DFT results

| Formula | Space group | System | Theory | Remark | Result |
|---|---|---|---|---|---|
| cleavage of the Si–O bond in the Ti silicate model cluster Si(OH)3-OTi(OH)3 by aqueous OH⁻ | - | 3 additional explicit H₂O, etchant at 1 mol L⁻¹, associative reaction path | ωB97M-V/SMD//B3LYP-D4 | this method missed its lab check; the metal has fewer neighbors than in many solids, so may react far more easily than its film; the metal may hold too few waters; forms with a further bridge, which can be much lower, were left out | ΔG‡(25 °C, largest rise from reactants or any earlier minimum) 81.6 kJ/mol; log10 k (Eyring, per bond, k in s⁻¹, 25 °C, 1 M etchant) -1.5 |
| GaP | F-43m | in tension along [110], other stresses relaxed | r2SCAN meta-GGA | - | Young's modulus E in the linear elastic regime 149 GPa |
| Ru(0001), with a quarter layer of O in hcp hollows (2×2) | - | C atom (bonded to 3 H and C; 2.4 Å above the adsorbate-free surface's top heavy atom) of intact adsorbed C2H6, coverage 0.99 per nm² | r2SCAN+rVV10 | - | length of the C–H bond 1.09 angstrom; bonded C–C distance 1.52 angstrom |
| Mn–Os pair (neutral atoms, isolated) | - | zero of energy at infinitely separated atoms, lowest electronic state obtained | scalar-relativistic Hartree-Fock | not checked against measurements | energy relative to the separated atoms at R = 0.3 Å 10445.8 eV; energy relative to the separated atoms at R = 0.35 Å 6937.0 eV; energy relative to the separated atoms at R = 0.4 Å 4702.9 eV; energy relative to the separated atoms at R = 0.45 Å 3282.0 eV; energy relative to the separated atoms at R = 0.5 Å 2355.8 eV; energy relative to the separated atoms at R = 0.6 Å 1279.8 eV |
| sublimation Zn2(C7H12NS2)4(s) → Zn2(C7H12NS2)4(g) (C7H12NS2 has SMILES S=C([S-])N1CCCCCC1) | - | molecular solid, P21/c, 2 f.u. per primitive cell | rev-vdW-DF2 | this method missed its lab check on differences between like compounds; this functional's sublimation energies depend on the pseudopotentials | ΔE_sub (static, no vibrations) 296.7 kJ/mol; sublimation enthalpy at 298 K from the static energy with a −2RT correction 291.8 kJ/mol; negative of the intermolecular lattice energy 308.2 kJ/mol; conformational energy change from the in-crystal to the relaxed gas-phase geometry -11.5 kJ/mol |
| Zr(CH2)(CH3)Cp2 adsorbed on Si-terminated ZrSi2(021) (axes c < a < b) | - | - | r2SCAN+rVV10//rev-vdW-DF2 | the same calculation in rev-vdW-DF2 missed its lab check | formation energy with Zr(s), CH4(g) and H2(g) as reference states 10.44 eV |
| monoclinic O2Zr | P21/c | antimony at the zirconium position, charge 0, spin 1/2, about C1 symmetry, nucleus: O with 3 Zr at 2.15 to 2.27 Å and 1 Sb at 2.28 Å, 2.28 Å from the atom with the most spin | HSE06 hybrid DFT | this charge is never the stable one | Np↑ − Np↓ in the atom's PAW sphere 0.044 electrons |
| gas-phase dissociation HfCpF2⁻ → HfF2 + Cp⁻ | - | - | ωB97M-V//ωB97X-D3(BJ) | not checked against measurements; the spin-orbit correction may lower a closed shell slightly too much | ΔE_diss(0 K) 2.93 eV |
| intermetallic La5Ni2Al3 | Cmcm | r²SCAN geometry, b < c < a setting | r2SCAN meta-GGA | - | Sharvin conductance per unit area through the (001) plane 0.297 ×10¹⁵ S/m²; Sharvin conductance per unit area through the (100) plane 0.254 ×10¹⁵ S/m²; Sharvin conductance per unit area through the (010) plane 0.232 ×10¹⁵ S/m²; Sharvin conductance per unit area through the (110) plane 0.240 ×10¹⁵ S/m²; Sharvin conductance per unit area through the (101) plane 0.289 ×10¹⁵ S/m²; Sharvin conductance per unit area through the (011) plane 0.252 ×10¹⁵ S/m² |
| Hg–Pb pair (neutral atoms, isolated) | - | lowest-lying state found, taken as positive with the positive pole at Pb | scalar-relativistic r2SCAN | - | permanent dipole moment (PDM) at R = 2.8 Å -1.07 D |
| Al–Ba pair (neutral atoms, isolated) | - | zero of energy at infinitely separated atoms, lowest electronic state obtained | scalar-relativistic MP2 | not checked against measurements | energy relative to the separated atoms at R = 0.25 Å 7661.3 eV; energy relative to the separated atoms at R = 0.3 Å 5107.4 eV; energy relative to the separated atoms at R = 0.35 Å 3509.3 eV; energy relative to the separated atoms at R = 0.4 Å 2464.4 eV; energy relative to the separated atoms at R = 0.5 Å 1332.9 eV; energy relative to the separated atoms at R = 0.6 Å 794.9 eV |
| an As dangling bond (backed by one As, one Ga and one In) near the interface of Al2O3 on As-terminated In0.5Ga0.5As(001) | - | 1.4 Å into the In0.5Ga0.5As from interface 2, the lower As-terminated (001) face of In0.5Ga0.5As against Al2O3, total charge 0, reaction: among the atoms of As• + H2O, a step that breaks O-H and forms As-H | r2SCAN meta-GGA | one path at one site in one model; a more direct path may be much lower; the reactants have a lower arrangement; only H's modes are counted; not checked against measurements | forward-barrier shift from zero-point motion with hydrogen -0.161 eV; zero-point correction to the forward migration or reaction barrier for ²H -0.114 eV; zero-point shift of the backward barrier, protium -0.075 eV; zero-point contribution to the barrier of the back reaction with deuterium -0.053 eV; ΔE_ZPE (reaction, H) -0.086 eV; ZPE(final state) − ZPE(initial state), D isotope -0.061 eV |
| gas-phase reaction [Y(OtBu)3]2 → 2 Y(OtBu)3 | - | - | a collision-limit estimate on PBE0-D3(BJ) | not checked against measurements | log10 of the upper limit to the high-pressure-limit rate constant (s⁻¹) at 200 °C -8.8; log10 of the upper limit to the high-pressure-limit rate constant (s⁻¹) at 300 °C -3.1; log10 of the upper limit to the high-pressure-limit rate constant (s⁻¹) at 400 °C 0.9 |
| amorphous HfO2 with 6.7 OH per nm² | - | reaction Hf(NMe2)4 → HfC8H24N4(H)* (in which the surface's O-H bond parts, with what it took from the surface in brackets; Hf(NMe2)4 = tetrakis(dimethylamido)hafnium) at a full inhibitor layer of pyrrole (bound by pyrrole + OH* → C4H4N* + H2O; 3.3 per nm²), less one molecule per cell,, 1.19 nm² cell | HSE06-D3(BJ)//r2SCAN+rVV10 | not checked against measurements; from a constrained structure, not a true saddle; one patch of a glass that a learned potential made | energy of the transition state with respect to the separated reactants -1.65 eV; TS energy on the inhibited surface relative to that on the uninhibited surface, each at its best site 0.83 eV |
| gas-phase abstraction from AlH(CH3)2 by CH3 to form Al(CH3)2 and CH4 | - | - | ωB97X-D3(BJ) | - | S(products) − S(reactants) at 298 K and 1 bar -15.3 J/(mol K); ΔZPVE from reactants to products 20.7 kJ/mol |
| vacancy-compensated La-doped Pca2₁ ZrO2, La on 12.5% of cation sites and vacancies on 3.12% of O sites | - | (001) thin film under 0% epitaxial strain, equal biaxial, one Zr28La4O62 SQS supercell, single-domain, Cartesian 1 along the longest lattice vector of the polar cell, 3 along +P with fluorite as the zero of polarization | r2SCAN meta-GGA | not checked against measurements; the polar phase is strongly distorted | out-of-plane d33,f of a substrate-clamped film -1.03 pm/V |
| vacancy-compensated Gd-doped Pca2₁ Hf0.5Zr0.5O2, Gd on 6.25% of cation sites and vacancies on 1.56% of O sites | - | (001) layer under equibiaxial strain of -3%, one Hf15Zr15Gd2O63 special quasi-random cell, domain-wall-free polarization reversal through the tetragonal phase | r2SCAN+rVV10 | not checked against measurements | polarisation switching barrier 52.2 meV per formula unit; ΔE between final and initial polarization states, E_final − E_initial, with dopants kept on their original sites 26.8 meV per formula unit; half of the polarisation reversal 2P_s along the c-axis 56.9 μC/cm2 |
| non-polar orthorhombic Hf0.5Zr0.5O2 (space group Pbcn) with substitutional tungsten at 6.25% of cation sites and charge-compensating vacancies at 3.12% of cation sites | - | no applied stress, one SQS realization with cell contents Zr15Hf14W2O64 | r2SCAN+rVV10 | - | volume/cation 35.69 Å³ |
| α-cristobalite SiO2(101) with 4.9 single silanols per nm² | - | etch step (*NH)(*O)2SiF + CH3F(g) → (*O)2SiF2···*NH(CH3) (CH3F adding across the Si-N back bond; NH in place of one of the site's O neighbours), 1.63 nm² cell | transition-state theory on ωB97M-V//r2SCAN+rVV10 | r2SCAN+rVV10 missed its lab check on barriers | log10(rate/s⁻¹) per free site, from the gas at 1 Torr and 25 °C -39.4; log10(rate/s⁻¹) per free site, from the gas at 1 Torr and 250 °C -21.8; log10(rate/s⁻¹) per free site, from the gas at 1 Torr and 600 °C -12.2; log10 of the rate coefficient in s⁻¹ for crossing the activation barrier from the adsorbed state, 25 °C -34.0; log10 of the rate coefficient in s⁻¹ for crossing the activation barrier from the adsorbed state, 250 °C -14.5; log10 of the rate coefficient in s⁻¹ for crossing the activation barrier from the adsorbed state, 600 °C -4.1 |
| thermal ALD of CuAl2 on Al-terminated θ-CuAl2(001) from [CuCl]3, then Al(CH3)3 | - | doses: 10 Pa for 2 s then 100 Pa for 10 s, with 5 s purges | a mean-field microkinetic model on rev-vdW-DF2 (worse than guessing on published processes) | this model missed its lab check; growth from the precursor alone may be false; saturation is unsure, as dense layers rebuild the surface; self-limited growth, off the film's composition, with solid C favoured; the amount may depend on the film's assumed reach | net Al growth per cycle at 300 °C 1.5 atoms/nm²; net Cu growth per cycle at 300 °C 7.8 atoms/nm² |
| the aqueous equilibrium [CoCl2(H2O)4] ⇌ [CoCl2(OH)(H2O)2]⁻ + H2O + H⁺ | - | - | PBE0-D3(BJ)/SMD//B3LYP-D4 with no outer waters and a literature proton hydration energy | the same calculation in ωB97M-V/SMD missed its lab check; the method's mean absolute error on like measurements is 4.1 log units | −log₁₀ Ka (T = 25 °C) 10.5 |
| substitutional nitrogen impurity (N_O) in an amorphous oxide of Ga and Zn in the atomic ratio 1:1 | - | at an O position whose bonds measured 1.84 and 1.89 Å to Ga and 1.91 Å to Zn before the defect was introduced | r2SCAN meta-GGA | a learned potential made the glass; not checked against measurements, and a related check on crystals missed; one site in one model | reaction energy Er for occupying the vacant O site from ½N2 (charge state going from 0 to -1, electron chemical potential at the CBM, negative if downhill) -0.40 eV; reaction energy Er for occupying the vacant O site from ½N2 (charge state going from +2 to -1, electron chemical potential at the CBM, negative if downhill) -1.26 eV |
| gaseous RuO2Cl2⁻ | - | doublet, anion of: dichlorodioxoruthenium | ωB97X-D3(BJ) | - | distance from central Ru to ligand O 1.694 angstrom; distance from central Ru to ligand Cl 2.280 angstrom; angle subtended at Ru by two Cl atoms 92 deg; Cl-Ru-O bond angle (min.) 110 deg; largest Cl–Ru–O bond angle 111 deg; angle subtended at Ru by two O atoms 119 deg |
| Sc-doped wurtzite GaN with Sc on 25% of cation sites, filling adjacent (0001) planes one after another | - | no external stress, supercell composition Ga36Sc12N48, one polar domain | DFT (PBEsol) | the same calculation in r2SCAN+rVV10 missed its lab check | piezoelectric strain constant d33 3.8 pm/V; piezoelectric strain constant d31 -1.8 pm/V; piezoelectric strain constant d15 -7.8 pm/V; effective piezoelectric coefficient d33,f of a clamped film along c 2.60 pm/V |
| Mo(CO)6 adsorbed on fluorinated β-Ga2O3(010), with 2.9 terminal F and 8.7 bridging F per nm² | - | coverage 0.73 per nm², intact | rev-vdW-DF2//r2SCAN+rVV10 | not checked against measurements; the surface is metastable, as it has a lower form | adsorbate binding energy Eb (more negative = stronger binding) -0.72 eV |
| vacancy-compensated Gd-doped Pca2₁ Hf0.5Zr0.5O2, Gd on 12.5% of cation sites and vacancies on 3.12% of O sites | - | (111) growth plane, 0% biaxial strain, disorder represented by a single quasi-random Hf14Zr14Gd4O62 supercell | HSE06 on r2SCAN+rVV10 geometries | not checked against measurements; 4f levels left out | theoretical electronic band gap (counting any defect levels) 5.27 eV |
| dissociation of adsorbed SiCl2CH2CHCH2 into adsorbed CH2CHCH2 and SiCl2 on the Si-terminated CoSi2(111) surface | - | - | rev-vdW-DF2 | - | d(C–Si) at the transition state for the bond being cleaved 2.71 angstrom; abs(ν_imag) at the TS, rigid slab 139 cm⁻¹; net atomic Bader charges summed over the adsorbate in the transition state -0.43 e; ZPE correction to Ea,fwd -0.01 eV |
| gas-phase dissociative ionization e⁻ + LaCl2(NEtMe) → LaCl(NEtMe) + Cl⁺ + 2 e⁻ | - | - | r2SCAN-D4//ωB97X-D3(BJ) | not checked against measurements | 0 K thermochemical threshold energy 18.39 eV |
| otherwise H-covered Si(110) | - | band of the antisymmetric stretch of H bonded to two Si (one mode per cell) at the reacting site after the step SiH3* → SiH* + H2(g) (at two bonded surface atoms (Si-SiH3 and Si-H)), 1.3 nm² cell | DFT (PBEsol) | not checked against measurements; the product may have lower forms | out-of-plane IR intensity per cell 45 km/mol |
| Ga-substitutional Sn in freestanding ML GaTe | - | - | rev-vdW-DF2 | - | lowest-energy charge state for a mid-gap Fermi level 1 e |
| layered hexagonal (held flat) Al0.67Sc0.33N with B on 8.33% of the cation sites | - | clamped to the wurtzite phase's (0001) plane at +1% biaxial strain, one quasi-random Al28Sc16B4N48 cell | r2SCAN+rVV10 | - | ECN(N) 3.2; mean bond length of nitrogen atoms 1.840 angstrom |
| B4Cl5La4 | C2/m | r²SCAN geometry, b < c < a setting | HSE06 + Boltzmann transport with a constant mean free path | the same calculation in r2SCAN missed its lab check; may not be converged; so anisotropic that a polycrystal's value can lie far from the mean; numerically unsure, as it hardly conducts in one direction | apparent carrier concentration from the magnitude of the mean Hall coefficient at 295 K 0.0435 ×10²² cm⁻³ |